Simulation summary

Crystal	Space group	Case	Method	Result
Pt2SiP6	P21/c	-	DD-r2SCANH with spin-orbit coupling	theoretical bandgap 1.07 eV
orthorhombic CaMgTiO₄	Pnma	-	HSE	theoretical bandgap 6.24 eV
monoclinic Sr₂Si₃O₈	P2₁/c	-	r²SCAN	average volume per atom 14.2 Å³/atom
triclinic LiFeB₂O₅	P-1	-	r2SCAN+U	bulk modulus 104 GPa
orthorhombic TaMoGeB₂	Pmmn	-	r²SCAN	heat of formation -0.40 eV atom⁻¹
SrTh2N3F	R-3m	-	r2SCAN+rVV10	heat of formation -2.30 eV atom⁻¹
cubic Ca₃P₂	Ia-3	-	r²SCAN	bulk modulus 43 GPa
orthorhombic ScTi₂NbN₄	Cmmm	-	r²SCAN	density 5.88 g/cm3; energy relative to competing phases 105 meV/atom; cohesive energy of the solid 6.67 eV atom⁻¹; total density of states (TDOS) at EF 0.37 per eV per atom
Rb4Bi2Si2O7(CO3)2	C2	(001) surface, against: Si	HSE06, as a correction to r2SCAN+rVV10	HSE06 ionization potential 5.32 eV; EA (HSE06) 0.00 eV
orthorhombic Li₂Ga₂TiGeO₈	P2₁2₁2₁	-	r²SCAN	rigidity modulus 78 GPa; Young's modulus 199 GPa
OsSiS	P21/c	-	r2SCAN+rVV10	bulk modulus 188 GPa
AcVO4	Cmcm	no spin	r²SCAN	heat of formation -3.29 eV atom⁻¹